DFT results

## α-cristobalite SiO₂(101) surface with 2.4 OSi(CH3)3 and 2.4 OH groups per nm², C atom (in a molecule with no bond to the surface; bonded to 3 F and C) of intact adsorbed CF3COOH, adsorbate coverage of 0.61 per nm²
r2SCAN ΔSCF on r2SCAN+rVV10 geometries results
remark: not checked against measurements; one of several forms of this termination; at best metastable, as a reacted form is lower
C 1s CLS vs. the C site with 3 F and one C as bonded neighbors in gas-phase CF₃COOH: -1.23 eV
C 1s chemical shift in the initial-state approximation, referenced to carbon bonded to 3 F and one C in the free CF₃COOH molecule: -0.34 eV
C 1s BE shift due to final-state effects (ref. C bound to 3 F and C in CF₃COOH vapour): -0.89 eV

## Ge(100)-(2×1), with one OH and one H on each dimer, and every OH on the same side of the row, C atom (in C8H24N4Ta; bonded to 3 H and N; one of 8 alike) of the adsorbed product of the step O-H* + Ta(NMe2)5 → O-Ta(NMe2)4* + HNMe2, coverage 0.78 per nm²
r2SCAN ΔSCF on r2SCAN+rVV10 geometries results
remark: not checked against measurements; the product may have lower forms
C 1s CLS relative to the C bound to 3 H and N in gas-phase PDMAT: -0.46 eV
initial-state part of the C 1s shift (relative to C bonded to 3 H and N in gaseous Ta(NMe2)5): 0.49 eV
final-state (screening) part of the C 1s shift (relative to C bonded to 3 H and N in gaseous Ta(NMe2)5): -0.95 eV

## clean (0001) surface of ruthenium, C atom (bonded to N and 3 C) of intact adsorbed Ta(NtBu)(NEt2)3, adsorbate coverage of 0.63 per nm²
RPBE ΔSCF on r2SCAN+rVV10 geometries results
remark: not checked against measurements
core-level C 1s binding-energy shift (relative to C bonded to N and 3 C in gaseous Ta(NtBu)(NEt2)3, after adding the adsorbate-free surface's work function): 0.15 eV

## Si(100)(2×1) with 0.5 ML OH and 0.5 ML H paired on each dimer, with OH confined to one side of the row, C atom (in C5H2F6O2; bonded to 3 F and C; one of 2 alike) of reacted hexafluoroacetylacetone (enol) (inserted into a surface Si-Si bond), adsorbate coverage of 0.85 per nm²
PBEsol ΔSCF on r2SCAN+rVV10 geometries results
remark: not checked against measurements; the surface is metastable, as it has a lower form; other products may be lower; less sure, as electrons probably drifted into a level that the hole pulls down
C 1s core-level shift relative to C bonded to 3 F and C in gas-phase Hhfac, averaged over 2 such atoms: -2.59 eV

## hydroxylated monoclinic HfO₂(1̄11) surface (2.3 terminal OH/nm², 2.3 bridging OH/nm²), C atom (in C3NiO3; bonded to O and Ni, and to Hf of the surface) of the adsorbed product of the step Ni(CO)4 → Ni(CO)3* + CO, adsorbate coverage of 0.76 per nm²
r2SCAN ΔSCF on r2SCAN+rVV10 geometries results
remark: not checked against measurements; the product may have lower forms; less sure, as electrons probably drifted into a level that the hole pulls down
C 1s core-level shift with respect to the C atom bound to O and Ni in gaseous Ni(CO)₄: -1.72 eV
C 1s CLS final-state component relative to gas-phase Ni(CO)₄ C bound to O and Ni: -1.40 eV

## hydroxylated monoclinic ZrO2(-111), with 4.5 bridging OH per nm², C atom (bonded to 3 H and N; one of 6 alike) of intact adsorbed SiH(NMe2)3, coverage 0.75 per nm²
r2SCAN ΔSCF on r2SCAN+rVV10 geometries results
remark: not checked against measurements; a bond of the surface opens
C 1s XPS chemical shift vs. gas-phase SiH[N(CH3)2]3 (C bonded to 3 H and N): -0.59 eV
C 1s core-electron binding-energy shift excluding final-state relaxation, relative to C coordinated by 3 H and N in gas-phase SiH(NMe₂)₃: 0.59 eV
screening part of the carbon 1s chemical shift, ref. C bound to 3 H and N in gaseous 3DMAS: -1.18 eV

## clean (110) surface of tungsten, C atom (bonded to H and 2 C, and to 2 W of the surface; one of 2 alike) of intact adsorbed aniline, adsorbate coverage of 0.88 per nm²
RPBE ΔSCF on r2SCAN+rVV10 geometries results
remark: not checked against measurements
core-level C 1s binding-energy shift (relative to C bonded to H and 2 C in gaseous aniline, C-C 1.39 Å, the higher in binding energy of 2 such, after adding the adsorbate-free surface's work function): -0.69 eV

## hydroxylated hexagonal La2O3(0001), with 10.0 OH per nm², C atom (in C7H11HfN; bonded to H, 2 C and Hf; one of 5 alike) of the adsorbed product of the step O-H* + O-Hf(C5H5)(NMe2)2* → (O)2Hf(C5H5)(NMe2)* + HNMe2 (earlier: HfCp(NMe2)3 binds at O-H and loses NMe2 as HNMe2), coverage 0.83 per nm²
PBEsol ΔSCF on r2SCAN+rVV10 geometries results
remark: not checked against measurements; one of several forms of this termination; the surface is metastable, as it has a lower form; the product may have lower forms; a little less sure, as it converged slowly
C 1s XPS chemical shift vs. C bonded to H, 2 C and Hf in the free HfCp(NMe2)3 molecule: -1.19 eV

## clean (0001) surface of titanium, C atom (in C4H10NSi; bonded to 2 H and Si, and to 2 Ti of the surface) of reacted SiMe2(NMe2)2 (split into C4H10NSi (on Ti), 2 × H (on Ti) and C2H6N (on Ti)), adsorbate coverage of 0.84 per nm²
RPBE ΔSCF on r2SCAN+rVV10 geometries results
remark: not checked against measurements; other products may be lower
C 1s CLS (reference: C bonded to 3 H and Si in gaseous BDMADMS, adsorbate-free surface WF added): -1.52 eV

## bare TiN(100), C atom (in CH3; bonded to 3 H, and to Ti of the surface) of the adsorbed product of the step AlMe2(OiPr) → AlMe(OiPr)* + Me*, coverage 0.86 per nm²
PBEsol ΔSCF on r2SCAN+rVV10 geometries results
remark: not checked against measurements; the program warned about the relaxation's electronic state; the product may have lower forms; the hole is probably overscreened in this small cell
C 1s core-level shift vs. C bonded to 3 H and Al in gaseous AlMe2(OiPr) (adsorbate-free surface work function added): -3.59 eV

## Si0.5Ge0.5(100)-(2×1), with one H on each dimer atom, C atom (in C9H17N2Zr; bonded to 3 H and N; one of 4 alike) of the adsorbed product of the step Si-H* + ZrCp(NMe2)3 → Si-Zr(C5H5)(NMe2)2* + HNMe2, coverage 0.82 per nm²
HSE06 ΔSCF on r2SCAN+rVV10 geometries results
remark: not checked against measurements; one random arrangement of the alloy; the product may have lower forms
XPS chemical shift of C 1s relative to carbon bonded to 3 H and N in gaseous cyclopentadienyl tris(dimethylamino)zirconium: -0.36 eV

## 4H-CSi in P6₃mc, No. 186, complex formed by interstitial H and Be substituting for Si, 4H polytype, charge -1, on the Si site with 4 C at 1.89 to 1.90 Å, atom: C with 1 H at 1.08 Å and 3 Si at 1.86 Å, 1.1 Å from the defect
HSE06 ΔSCF on r2SCAN geometries results
remark: such values missed their lab check; it made C-H's shift too negative
C 1s binding energy shift with respect to the corresponding site in the pristine bulk: -0.27 eV
C 1s XPS chemical shift vs. the mean of all carbon sites in the defect-free crystal: -0.29 eV

## clean (110) surface of molybdenum, C atom (in C5H4; bonded to 2 C, and to 2 Mo of the surface) of the adsorbed product of the step C5H5* → C5H4* + H* (earlier: Cp is adsorbed alone), adsorbate coverage of 0.89 per nm²
r2SCAN ΔSCF on r2SCAN+rVV10 geometries results
remark: not checked against measurements; the product may have lower forms
core-level C 1s binding-energy shift (relative to C bonded to H and 2 C in gaseous CpH, C-C 1.35 to 1.46 Å, after adding the adsorbate-free surface's work function): -1.81 eV
initial-state part of the C 1s shift (relative to C bonded to H and 2 C in gaseous CpH, C-C 1.35 to 1.46 Å, after adding the adsorbate-free surface's work function): 1.64 eV
final-state (screening) part of the C 1s shift (relative to C bonded to H and 2 C in gaseous CpH, C-C 1.35 to 1.46 Å, after adding the adsorbate-free surface's work function): -3.45 eV

## AlN(0001), with three F for every four top Al atoms, C atom (in CH3; bonded to 3 H, and to Al of the surface) of reacted GaMe3 (split into C2H6Ga (on Al and F) and CH3 (on Al)), coverage 1.00 per nm²
HSE06 ΔSCF on r2SCAN+rVV10 geometries results
remark: not checked against measurements; the slab has an unscreened polarization field; other products may be lower
C 1s BE shift relative to C coordinated to 3 H and one Ga in trimethylgallium (TMG) vapor: -1.03 eV

## clean (111) surface of copper, C atom (bonded to 3 H and Si; one of 3 alike) of intact adsorbed SiMe3(OH), adsorbate coverage of 1.14 per nm²
PBEsol ΔSCF on r2SCAN+rVV10 geometries results
remark: not checked against measurements; the hole is probably overscreened in this small cell
core-level C 1s binding-energy shift (relative to C bonded to 3 H and Si in gaseous SiMe3(OH), after adding the adsorbate-free surface's work function): -0.80 eV

## hydroxylated wz-ZnO(0001) (5.6 μ-OH nm⁻²), C atom (in C5H13InNO; bonded to 2 H, N and C) of the adsorbed product of the step O-InMe(dmp)* + H2O → O-In(OH)(dmp)* + CH4 (earlier: InMe2(dmp) binds at O-H and loses Me as CH4; dmp = 3-dimethylaminopropyl), adsorbate coverage of 0.92 per nm²
PBEsol ΔSCF on r2SCAN+rVV10 geometries results
remark: not checked against measurements; the slab has an unscreened polarization field; the product may have lower forms
core-level C 1s binding-energy shift (relative to C bonded to 2 H, N and C in gaseous InMe2(dmp)): -1.88 eV